First-principles data

Crystal  Space group  Functional  Ideal solar cell efficiency η (thickness L = 0.5 μm, direct absorption) [%]
C₈H₁₄Cl₂N₁₀  P-1, #2  r2SCAN+rVV10 shifted to the HSE06 gap  3.4
C6H5N3O2  P212121  r2SCAN+rVV10 shifted to the HSE06 gap  3.6
C₃₂H₁₆Cl₂GeN₈  P-1, #2  r2SCAN+rVV10 shifted to the HSE06 gap  21.4
barium copper gallium fluoride (Ba₂Cu₂GaF₁₂)  P-1, #2  r2SCAN shifted to the HSE06 gap  5.4
barium cadmium uranium sulfide (Ba₂CdUS₅)  Cmc2₁, #36  r2SCAN+rVV10 shifted to the HSE06 gap  13.4